Computed values

We ran LAK on r2SCAN geometries on an O atom (bonded to 2 In, 1 Ga and 1 Zn; to 1 In, 1 Ga and 1 Zn without the defect; 3.64 Å from the defect) at an O vacancy holding one H (charge -1; as H on metal; the missing O was bonded to 1 In, 1 Ga and 2 Zn; nearest metals Ga at 1.7 Å, Zn at 2.0 Å, Zn at 2.4 Å, In at 3.1 Å and Ga at 3.2 Å) in InGaZnO$_4$ in the amorphous state (remark: such values missed their lab check; a learned potential made the glass; it may ionize in a larger cell; metals trap two of the electrons, and in HSE06 such forms are almost never as stable as charge +1) and found that its quadrupole coupling C_Q of ¹⁷O is 2.70 MHz.

When the reaction OH* + MeSH → SMe* + H2O (MeSH = methanethiol) on amorphous SiO2 with 4.1 OH per nm² (1.45 nm² cell) is calculated with rev-vdW-DF2//r2SCAN+rVV10 (remark: not checked against measurements; one patch of a glass that a learned potential made; the reference surface relaxed to a lower form; the slab has a lower form), the reaction energy (from the separated reactants to the adsorbed products) is 0.31 eV, the reaction energy (from the separated reactants to the separated products) is 0.68 eV and the desorption energy of the gaseous product is 0.37 eV.